{"formula": "V_Si near the 4H-SiC/SiO₂ interface, SiO₂ on both polar faces", "case": "SiO₂/4H-SiC(0001) (Si face) interface 1, site in the 4H-SiC 3.2 Å from the interface, 4 C neighbours", "xc": "r²SCAN", "remark": "one site in one model; shallow levels aren't counted; the defect moves or rebonds away from this site", "stable charge with the Fermi level at the VBM of 4H-SiC [e]": 2, "stable charge with the Fermi level at the CBM of 4H-SiC [e]": -3}